Crystal, Space group, Functional, Bulk modulus [GPa]
trigonal Sb₂(PO₄)₂(P₂O₇), P3̄, r²SCAN+rVV10, 56